Computed values

According to DFT-PBEsol, tetragonal ScGaAl (space group No. 129) has a bulk modulus K of 88 GPa. According to PET-OMAD-S (machine-learned potential), tetragonal ordered In₀.₂Ga₀.₈Sb (space group No. 82) has a bulk modulus K of 47 GPa. At the PET-MAD-S 1.6 (machine-learned potential) level, trigonal NbWMo₄ (space group No. 156) shows a bulk modulus K of 178 GPa. According to PET-OMAD-S (machine-learned potential), SiC3 (space group P31m) has a bulk modulus K of 285 GPa. At the DFT-PBEsol level, rhombohedral RbIrS₂ (space group No. 166) shows a bulk modulus K of 78 GPa. According to DFT-PBEsol, rhombohedral In₆AlP₇ (space group No. 160) has a bulk modulus K of 69 GPa. At the DFT-PBEsol level, Cd4ZnSe5 (space group I-4m2) shows a bulk modulus K of 54 GPa. According to PET-OMAD-S (machine-learned potential), LuIn3GaN5 (space group R3m) has a bulk modulus K of 135 GPa. According to DFT-PBEsol, rhombohedral ordered Sn₀.₅Ge₀.₅S₀.₅Te₀.₅ (space group No. 160) has a bulk modulus K of 45 GPa. At the DFT-HSE06 level, monoclinic Zn₃Al (space group No. 12) shows a bulk modulus K of 69 GPa. According to DFT-PBEsol, hexagonal ordered V₂Si₀.₅Sn₀.₅C (space group No. 187) has a bulk modulus K of 189 GPa. According to PET-OMat-S (machine-learned potential), Sr2NiO3 (space group Immm) has a bulk modulus K of 90 GPa. At the DFT-PBEsol level, monoclinic ordered In₀.₅Ga₀.₅Sb (space group No. 8) shows a bulk modulus K of 46 GPa. At the DFT-PBEsol level, orthorhombic ordered AlP₀.₂₅As₀.₂₅Sb₀.₅ (space group No. 38) shows a bulk modulus K of 64 GPa. At the DFT (LDA) level, tetragonal BiScO₂S (space group No. 99) shows a bulk modulus K of 107 GPa. At the PET-OMAD-S (machine-learned potential) level, tetragonal ordered Mg₀.₅Hg₀.₅PbP₂ (space group No. 82) shows a bulk modulus K of 54 GPa. At the DFT-PBEsol level, rhombohedral SrBi₂HfO₆ (space group No. 146) shows a bulk modulus K of 91 GPa. According to PET-OMAD-S (machine-learned potential), Ta3Rh (space group Pm-3n) has a bulk modulus K of 210 GPa. According to PET-MAD-S 1.6 (machine-learned potential), HfTaNbC3 (space group P3m1) has a bulk modulus K of 249 GPa. At the DFT-PBEsol level, tetragonal FeAu₃ (space group No. 139) shows a bulk modulus K of 172 GPa. At the SG4 level, rhombohedral Ba₂NI (space group No. 166) shows a bulk modulus K of 39 GPa. At the PET-OMat-S (machine-learned potential) level, orthorhombic SrYCuSe₃ (space group No. 63) shows a bulk modulus K of 48 GPa. At the DFT-PBEsol level, tetragonal YTaGe (space group No. 129) shows a bulk modulus K of 116 GPa. At the DFT-PBEsol level, orthorhombic Ni₂PdSn (space group No. 63) shows a bulk modulus K of 185 GPa.